Computed values

Crystal	Space group	Case	Functional	Remark	Result
Si2CO6	C222	-	PW91	doubtful	directional harmonic mean hole mass ⟨1/mh*⟩⁻¹ 2.475 m₀
InSbSeTe2	-	atomically thin sheet, at the lattice parameters of BiSbSeTe2	PBEsol	-	lowest optical phonon frequency at Γ (imaginary shown as negative) 25.02 cm^-1
LaNd	No. 166	-0.75% isotropic strain within the (0001) plane	PBE	-	a-axis lattice constant 3.654 Å; unit-cell edge length c 18.20 Å; calculated density 6.701 g/cm³; mean nearest-neighbor separation 3.654 Å; minimum first-shell coordination distance d_min of La 3.654 Å; d_max from La to its first coordination shell 3.695 Å
cubic gallium arsenide	-	(001) in-plane biaxial strain of +3%, no out-of-plane cell relaxation	PBE+D3(BJ)	-	lowest optical phonon frequency at Γ (imaginary shown as negative) 257.6 cm^-1
Pt7Si4	No. 44	external pressure of 8 GPa	PBEsol	-	a-axis lattice constant 3.715 Å; b 11.80 Å; unit-cell edge length c 7.053 Å; calculated density 15.87 g/cm³; mean nearest-neighbor separation 2.403 Å; minimum first-shell coordination distance d_min of Si 2.338 Å
GaInNAs	No. 160	-	PBE+D3(BJ)	-	density of electronic states g(E) within roughly 0.2 eV on either side of the Fermi level 0.105 states/eV per atom
Ga2AlP3	P3m1	+3.6% shear strain between [11-20] and [1-100]	PBE	-	average electron effective mass 0.39 m₀
In2Y3N5	No. 166	-	PBE	-	bulk elastic modulus 157 GPa
Ti3TaO8	No. 21	-	PBE	-	calculated electronic band gap 0.00 eV
BiLa2F2Cl	No. 99	-	r2SCAN	doubtful	directional harmonic mean hole mass ⟨1/mh*⟩⁻¹ 0.296 m₀
BaH2GeO4	No. 122	-	r2SCAN	-	calculated density 4.513 g/cm³; mean nearest-neighbor separation 1.473 Å; a-axis lattice constant 7.588 Å; unit-cell edge length c 7.055 Å; average Ba-site bond length (8 nearest neighbors) 2.800 Å
SnPb2Se2Te	No. 139	-	PBE	-	enthalpy of formation -0.52 eV/atom